First-principles data

Compound	Space group	Theory	Formation energy [eV/atom]
Pb2Mg6Se7S	Cm	HSE	-1.1
Li$_{2}$PbI$_{4}$	#74	PET-OMat-S (machine-learned potential)	-1.0